Ba₃Er₂O₅Te (P4/mmm) / HSE06 hybrid DFT (remark: 4f levels left out) / theoretical lowest direct bandgap: 3.03 eV
ZrCuAl₂ (P4/mmm) / r2SCAN meta-GGA / volume per atom: 16.2 Å3/atom
tantalum-doped MoS₂ containing 30 mol% WS₂, with a dopant concentration of 10^20.7 cm⁻³, after growth in 10^−4 bar of hydrogen at 800 °C and anion share 0.75 followed by annealing at 675 °C / r2SCAN (remark: hydrogen from H2 or its compound with the anion, whichever gives it the lower chemical potential) / log₁₀ of the hole density in cm⁻³: 20.70 / common logarithm of the solubility per cubic centimeter: 20.66 / supersaturation (μ − μ_sat): 0.0272 eV
LiBiO₂ (P4/nmm) / r2SCAN+rVV10 / formation energy per atom: -1.58 eV atom⁻¹
Lu₃Si₅-contacted silicon at a doping level of 2×10²⁰/cm³ / r2SCAN / n-type barrier height φBn: 0.0320 eV / depth at which the Fermi level lies in the slab's own bands: 0.00 eV / log10 of the n-type specific contact resistivity: -9.22 Ω cm²
TlBiP₂S₆ (P2₁) / HSE06+D3 / net spin moment: 0.00 μB/atom
H|Ge1Si1|Cl at −1% strain with 8.5×10¹² holes per cm² / LDA (charged gate) / Stark shift ΔEg: 3 meV
BaGe₂Cl₆ (C2/m) / vdW-DF-cx / net spin moment: 0.00 μB/atom